Calculated properties

Co2(TeO3)F2 in Pnma was studied in r²SCAN+U (remark: without LO-TO splitting), where its highest Γ-point phonon frequency equals 793 cm^-1.